Calculated properties

With PBEsol, we obtain for In2GaAlS4 [I-4] a heat of formation of -0.61 eV/atom. Calculations on Cd2Sn2AsP2Sb [C2] with PET-OMAD-S (machine-learned potential) yield a heat of formation of -0.04 eV/atom. With MACE-MPA-0 (machine-learned potential), we obtain for Zr5Hg [P4/mmm] a heat of formation of -0.06 eV/atom. Calculations on Co4GaAl3 [Pmmm] with PBEsol yield a heat of formation of -0.55 eV/atom. With PET-OMat-S (machine-learned potential), we obtain for Ag4Si [I-42m] a heat of formation of 0.09 eV/atom. Calculations on Zn2Hf2BiSb [Imma] with PBEsol yield a heat of formation of -0.28 eV/atom. With MS-PBEl, we obtain for Cd2SeTe [P4/nmm] a heat of formation of -0.33 eV/atom. Calculations on WPtNi2 [I-4m2] with r²SCAN+rVV10 yield a heat of formation of -0.17 eV/atom. Calculations on K2TaBiO6 [Fm-3m] with LAK (remark: doubtful: it includes the strain energy of another functional's geometry) yield a heat of formation of -2.14 eV/atom. With vdW-DF-cx, we obtain for PdPt7In4 [P-1] (remark: doubtful: it includes the strain energy of another functional's geometry) a heat of formation of -0.41 eV/atom. Calculations on Ti4S5O [C2] with LDA (remark: doubtful: it includes the strain energy of another functional's geometry) yield a heat of formation of -1.83 eV/atom. With HSE06, we obtain for Ca2SeF2 [I4/mmm] a heat of formation of -3.26 eV/atom.